DFT results

PBE0-D3(BJ)//ωB97X-D3(BJ) predicts that the gas-phase dissociative ionization e⁻ + SnH3(hmds) → SnH2(hmds) + H⁺ + 2 e⁻ (hmds: bis(trimethylsilyl)amido) (remark: not checked against measurements) has a 0 K thermochemical threshold energy of 16.64 eV.